Computed values

WC predicts that Al3 Ga2 In1 P6 in P3m1 (remark: doubtful) has a CBM effective mass of 0.19 m₀.

rev-vdW-DF2 predicts that S1 Se1 Si1 in P21/c (-1% [001] uniaxial strain) (remark: doubtful) has a harmonic average of the effective mass of holes over crystal directions of 1.731 m₀.

evGW0@PBEsol predicts that Al3 As3 Ga3 P1 Sb2 in Cm (+3% [100] uniaxial strain) has a computed min. direct gap of 1.597 eV.

MACE-MPA-0 (machine-learned potential) gives Ba2Y2O5 in C2/m a frequency of the lowest Γ-point optical mode (negative values denote imaginary frequencies) of 80.54 cm⁻¹.

PET-OMAD-S (machine-learned potential) predicts that N6 Ti3 W1 in Cmc21 has a frequency of the lowest Γ-point optical mode (negative values denote imaginary frequencies) of 36.58 cm⁻¹.

DFT-r2SCAN predicts that Rb1 S2 Y1 in R-3m (strained +3.6% in shear between [11-20] and [0001]) has an elastic strain energy of 3.097 meV atom⁻¹ and a shear stress σs of 1.003 GPa.

DFT-r2SCAN gives Ge3 Se3 Sn2 Te2 in R-3m a heat of formation of -0.2 eV atom⁻¹.

DFT-PBEsol gives Ag2 Pd4 Zn3 in Immm a mean atomic volume of 15 Å^3/atom.

DFT-PBEsol predicts that Cu6SiGe in Pmm2 (-3% uniaxial strain along [100], other dimensions held) has a DOS within ~0.2 eV of EF of 0.267 states/eV per atom, an elastic strain energy of 9.451 meV atom⁻¹ and a uniaxial stress (+ tensile, − compressive) of -8.555 GPa.

LAK predicts that C4H7BrINSe2 in Cc has a computed band gap of 2.9 eV.

r2SCAN+rVV10 predicts that Cu1 Ni1 Ru4 in P3m1 has a mean atomic volume of 13 Å^3/atom.

PET-OMat-S+D3(BJ) (machine-learned potential) gives Al1 Cl6 Y1 in C2 ((001) biaxial strain, ε∥ = +2%, ε⊥ = 0) an elastic strain energy of 4.015 meV atom⁻¹ and a mean in-plane stress (negative in compression) of 1.197 GPa.

DFT (LDA) predicts that PbZnTe2 in R3m (+2% biaxial strain in the (0001) plane) (remark: without LO-TO splitting) has a top zone-centre optical mode of 208 cm⁻¹.

DFT-HSE06 predicts that B1 N1 in P-6m2 (+1% [1-100] uniaxial strain) (remark: doubtful) has a harmonic average of the effective mass of holes over crystal directions of 1.262 m₀.

rVV10 gives AlB2-type CrB2 (-1% [0001] uniaxial strain) a computed band gap of 0.0 eV. When unstrained CrB2 (P6/mmm) is measured, the band gap is 0 eV (a metal, no gap).

PET-OMAD-S (machine-learned potential) gives Mg2 Pt3 Sc2 in R-3m a heat of formation of -1.0 eV atom⁻¹.